crystal & symmetry & case & method & remark & result \\
\hline
CdGaAsSe & R3m & - & HISS+SOC & - & theoretical minimum vertical band gap 1.322 eV; m$_h$* (harmonic average over directions) 0.162 m0 \\
BaSrSc$_2$S$_6$ & No. 8 & - & PBEsol & - & transverse wave speed c$_T$ in a polycrystalline solid 2.346 km/s; Θ$_D$ (elastic) 267.8 K \\
coloradoite (HgTe) & - & (001) biaxial strain, ε = -1.2% & r2SCAN & - & E$_{strained}$ − E$_{unstrained}$ 1.168 meV atom⁻¹; average in-plane normal stress (+ tensile, − compressive) -0.450 GPa \\
PbGa₂MgN₄ & I4̄2m, #121 & - & LDA & - & m$_h$* (harmonic average over directions) 0.240 m0 \\
AgAuIn$_2$Bi$_2$ & No. 22 & - & r2SCAN & - & lowest optical phonon frequency at Γ (imaginary shown as negative) 23.31 1/cm \\
TaNiSi & No. 216 & (001) biaxial strain, ε = +2% & PBEsol & - & ab-plane ρ × λ 9.401 10⁻¹⁶ Ω m²; ρλ along the c-axis 9.274 10⁻¹⁶ Ω m²; E$_{strained}$ − E$_{unstrained}$ 10.48 meV atom⁻¹; average in-plane normal stress (+ tensile, − compressive) 5.644 GPa \\
RbMgBiBr$_6$ & No. 149 & - & r2SCAN0 & - & theoretical band-gap energy 5.31 eV \\
CaBiS$_2$Cl & No. 12 & - & SevenNet-l3i5 (machine-learned potential) & without LO-TO splitting & maximum zone-center phonon frequency (no LO-TO splitting) 286 1/cm \\
Ca$_2$HfZrN$_4$ & No. 10 & - & r2SCAN & - & m$_h$* (harmonic average over directions) 0.404 m0; ω$_{max}$(Γ) of the simulation cell 631.2 1/cm \\
K2Li2ZrSe4 & C2/m & - & PBEsol & - & heat of formation -1.32 eV per atom \\
Nb$_3$W$_2$ & No. 139 & - & PET-OMat-S (machine-learned potential) & - & lowest optical phonon frequency at Γ (imaginary shown as negative) 82.58 1/cm \\
LaOsSi$_3$ & No. 107 & - & PET-MAD-S 1.6 (machine-learned potential) & without LO-TO splitting & maximum zone-center phonon frequency (no LO-TO splitting) 379 1/cm \\
ZrSn$_2$Te$_6$ & No. 148 & - & HSE06+D3(BJ) & - & bulk elastic modulus 42 GPa \\
PtLi2Cu4 & I4/mmm & on the lattice of PtAu2Cu4 & HSE06 & - & theoretical band-gap energy 0.00 eV \\
CsKSe$_6$At$_2$ & No. 146 & - & r2SCAN & - & mean atomic volume 48.7 Å3/atom \\
MoRhCu & Imm2 & - & r2SCAN-L & - & theoretical band-gap energy 0.00 eV \\
Eu$_4$MgSe$_2$Te$_3$ & No. 160 & - & MACE-MPA-0 (machine-learned potential) & - & mean atomic volume 30.8 Å3/atom \\
La$_6$BiS$_{12}$ & No. 148 & - & MACE-MPA-0 (machine-learned potential) & - & mean atomic volume 27.6 Å3/atom \\
Si$_7$C$_5$ & No. 157 & - & LDA & - & orientationally averaged electronic relative permittivity ε$_r$,∞ 9.119; long-wavelength index of refraction (isotropic average) 3.020 \\
CuS & No. 186 & (0001) biaxial strain, ε = -1.2% & PET-OMat-S (machine-learned potential) & - & lowest optical phonon frequency at Γ (imaginary shown as negative) 26.38 1/cm \\
BAl$_3$P$_2$As$_2$ & No. 25 & - & PBEsol & - & average electron effective mass 0.35 m0 \\
MoPt$_2$ & No. 71 & -2% uniaxial deformation along [010] & r2SCAN+SOC & - & DOS near E$_F$ (about ±0.2 eV) 0.599 states/eV per atom; average Fermi velocity 5.046 10⁵ m/s; E$_{strained}$ − E$_{unstrained}$ 5.205 meV atom⁻¹; uniaxial stress σ (positive in tension) -5.421 GPa \\
ScYN$_2$ & No. 59 & - & PBEsol & - & bulk elastic modulus 188 GPa \\
V2FePd5 & I4/mmm & on the lattice of Co2FePd5 & WC & - & DOS near E$_F$ (about ±0.2 eV) 1.016 states/eV per atom; spin polarization near E$_F$ -18.95 %; max. atomic spin moment m$_s$ 3.151 μB \\
LaH$_2$Br & No. 166 & - & r2SCAN+rVV10 & - & theoretical band-gap energy 2.63 eV \\
CaYB4 & P6/mmm & - & optB88-vdW & - & DOS near E$_F$ (about ±0.2 eV) 0.263 states/eV per atom \\
LiPr$_2$S$_3$H & No. 71 & - & MACE-MPA-0 (machine-learned potential) & - & isotropic shear modulus μ (Hill approximation) 42.69 GPa; Young's modulus (Voigt–Reuss–Hill average) 108.1 GPa; ν$_H$ 0.267; polycrystalline longitudinal elastic wave velocity v$_l$ 5.291 km/s; transverse wave speed c$_T$ in a polycrystalline solid 2.985 km/s; Θ$_D$ (elastic) 369.8 K \\
Zn₂HgBeMg₂TeS₅ & P1 & - & r2SCAN & - & average electron effective mass 0.23 m0 \\
PbBrI & P21/m & +2% biaxial strain in the (100) plane & r2SCAN+rVV10 & - & E$_{strained}$ − E$_{unstrained}$ 2.550 meV atom⁻¹; average in-plane normal stress (+ tensile, − compressive) 0.512 GPa \\
SrCaRu2P2 & Imma & - & r2SCAN & - & average nearest-neighbor distance around Ca (CN = 8) 3.136 Å \\
Hf$_3$C$_2$N & No. 139 & - & LDA & - & heat of formation -1.52 eV per atom \\
Sr$_2$Cd$_4$AlInSi$_2$ & No. 5 & P = 1.5 GPa & r2SCAN & - & mean atomic volume 23.3 Å3/atom \\